Crystal  System  Functional  Remark  Initial-state contribution to the O 1s binding energy shift from the average over O atoms in the defect-free film [eV]  O 1s binding energy shift in the initial-state approximation, relative to the same atom without the defect [eV]
amorphous InGaZnO4 of low density (5.53 g/cm³)  O atom (bonded to 1 In, 1 Ga and 1 Zn; 2.55 Å from the defect) at an O vacancy (charge +2; the missing O was bonded to 2 Ga and 1 Zn; nearest metals Ga at 1.8 Å, Zn at 2.0 Å, Ga at 2.1 Å, Ga at 3.3 Å and Ga at 3.7 Å)  r2SCAN meta-GGA  not checked against measurements; a learned potential made the glass; without the cell's charged background, about 0.2 eV higher per unit of positive charge; with the core hole its sign may differ  -0.18  -0.07